Q: What does hybrid DFT (HSE06) give for Hf2Ti2GeSi (space group P4mm) (remark: without LO-TO splitting)?
A: The highest phonon wavenumber at q = 0 (without LO–TO splitting) is 364 cm-1.

Q: What does MACE-MPA-0 (machine-learned potential) give for Nb4Mo3Pt (space group Pmmm) (+1.5% equibiaxial strain in (001))?
A: The lowest zone-center optical phonon frequency (negative if imaginary) is 77.18 cm-1.

Q: What does SCAN+rVV10 give for GeSbS3 (space group R3m)?
A: The formation energy per atom is -0.23 eV per atom.

Q: What does RPA@r2SCAN give for CaZnO2 (space group P4/mmm)?
A: The formation energy per atom is -2.22 eV per atom.